DFT results

LAK predicts that the (100) tetragonal NaBGeO4 surface (I-4) (9.6 Å thick film) has an IP of 6.60 eV. DFT-PBEsol gives the (11-20) rhombohedral KBr3 surface (R-3m) (10.6 Å thick film) an IP of 6.21 eV. DFT-r2SCAN predicts that the (010) monoclinic Ca2FeReO6 surface (P2_1/c) (5.5 Å thick film) (remark: doubtful) has an IP of 4.76 eV. rVV10 predicts that a sheet of InSbSe (Pm) (4 layers) (remark: doubtful) has an IP of 3.88 eV. DFT-HSE06 gives the (100) orthorhombic KH2NiPO5 surface (Pmn2_1) (11.0 Å thick film) an IP of 6.69 eV. AM05 gives the (100) tetragonal HgZn2SSe2 surface (I-4m2) (6.0 Å thick film) an IP of 5.25 eV. DFT-PBEsol gives the (101) tetragonal Ag2TeI4 surface (I4/m) (11.0 Å thick film) an IP of 5.48 eV. optB88-vdW gives the (11-20) rhombohedral RbLaSe2 surface (R-3m) (8.8 Å thick film) an IP of 4.32 eV. mTASK gives the (110) tetragonal BeH2 surface (I-42d) (11.1 Å thick film) an IP of 8.70 eV. DFT-HSE06 gives the (0001) rhombohedral YBiO3 surface (R-3) (9.8 Å thick film) an IP of 6.91 eV. DFT-PBEsol gives the (100) orthorhombic Hg2ZnO3 surface (Cmc2_1) (15.8 Å thick film) an IP of 5.15 eV. DFT-PBEsol predicts that the (010) monoclinic Be2HgZnS4 surface (Cm) (3.7 Å thick film) has an IP of 6.47 eV. HSE03 predicts that the (010) surface of Rb2Pd3S4 (Fddd) (5.4 Å film) has an IP of 3.78 eV. HSEsol predicts that the (010) monoclinic Rb2NaMnO4 surface (P2_1/m) (14.9 Å thick film) has an IP of 5.23 eV. N12-SX gives the (110) surface of InAlAsSb (Pmn21) (3.7 Å film) an IP of 5.45 eV. DFT-r2SCAN predicts that the (010) monoclinic LiCaGaN2 surface (P2_1/c) (13.8 Å thick film) has an IP of 4.00 eV. DFT-PBEsol gives the (100) surface of BaZnBiSb (I4/mmm) (4.5 Å film) an IP of 4.19 eV. r2SCAN+SOC gives the (110) triclinic ScSeS surface (P-1) (11.5 Å thick film) an IP of 6.14 eV. DFT-r2SCAN predicts that the (100) K2NiF4-type Ba2ZrO4 surface (10.4 Å thick film) has an IP of 3.86 eV. DFT-PBEsol predicts that the (11-20) surface of InGaTe (P3m1) (4.2 Å film) has an IP of 4.26 eV. r2SCAN+rVV10 gives the (100) orthorhombic Cd3Zn2Se2Te3 surface (Imm2) (6.5 Å thick film) an IP of 5.41 eV. DFT-HSE06 gives the (100) tetragonal ordered Ga0.8Al0.2Sb surface (I-4) (4.8 Å thick film) an IP of 4.61 eV. optPBE-vdW predicts that Ir substituting for Rh in a sheet of RhSbS3 (1 in 8) has an IP of 5.26 eV. r2SCAN+D3(BJ) predicts that the (100) tetragonal In2GaAsSb2 surface (I-4m2) (11.0 Å thick film) has an IP of 4.72 eV.